Computed values

In6GeSSe4, sheet by PBE+D3(BJ) (remark: doubtful: a label or description may not fit the structure that was computed) -> formation energy from the elements -0.26 eV atom⁻¹
HfN (space group P6_3mc, no. 186) by revPBE -> average DOS within approximately ±0.2 eV of the Fermi level 0.718 states/eV per atom, average Fermi velocity 4.074 10⁵ m/s
B3 BeS by GW (G0W0 from PBE) -> computed E_gap 4.41 eV; vs measured: band gap = 5.5 eV
Ge2CO2 (space group I-4m2, no. 119), +1% biaxial strain in the (001) plane by PBE+D3 -> computed minimum direct band gap 1.302 eV
SiSn (space group P63mc) by GFN1-xTB (tight binding) -> total-energy difference E − E_P-3m1 145.0 meV atom⁻¹
Ga2PtIrSc4 (space group R-3m, no. 166) by DFT-PBEsol -> formation energy from the elements -0.86 eV atom⁻¹
ZrNiSn (space group P-62m) by DFT-PBE -> formation energy from the elements -0.53 eV atom⁻¹
IrLaP (space group I4_1md, no. 109), -2.25% biaxial strain in the (110) plane, other dimensions held by DFT-PBEsol (remark: without LO-TO splitting) -> highest phonon wavenumber at q = 0 (without LO–TO splitting) 380 cm^-1
Al2Bi2As3Br3, sheet by rVV10 (remark: doubtful) -> ionization potential 5.28 eV
PbTlI3 (space group Cmcm, no. 63), +3% shear strain between [001] and [100] by DFT-PBE -> hole conductivity effective mass (directional harmonic mean) 0.814 m_0, strain energy 0.595 meV atom⁻¹, shearing stress 0.145 GPa
SnCa3I8 (space group P3m1, no. 156), +1% biaxial strain in the (0001) plane by HSE06@PBE -> computed E_gap 2.71 eV
Bi2Te2Se, sheet, +1.6% biaxial strain in its plane by DFT (LDA) -> electron affinity χ 5.00 eV
Cr2HfN3 (space group I4/mmm, no. 139), on the lattice of HfTi2N3 by DFT-PBEsol -> net magnetization 0.91 μB per atom
Sn2NiCu5 (space group Amm2, no. 38), at 5 GPa by DFT-PBEsol -> volume per atom 13.1 Å³/atom
TiHfSr3O7 (space group I4mm, no. 107) by SevenNet-l3i5+D3(BJ) (machine-learned potential) (remark: without LO-TO splitting) -> highest phonon wavenumber at q = 0 (without LO–TO splitting) 688 cm^-1
Zr2TiSiO8 (space group I-4m2), +1% biaxial strain in the (001) plane by DFT-PBE -> lattice strain Δd/d0 of the (001) planes -0.645 %